Formula, Case, Functional, Zero-point correction to the adsorption energy before reaction [eV], "Zero-point energy correction to the reaction energy, from separated reactants to separated products [eV]"
Si(111) with one H on each top Si atom, "etch step (*Si)GeBr3 + H(g) → *Si• + GeHBr3(g) (H• breaking the last Ge-Si back bond, from the Ge side), A = 1.15 nm² per surface cell", r²SCAN+rVV10, 0.03, 0.19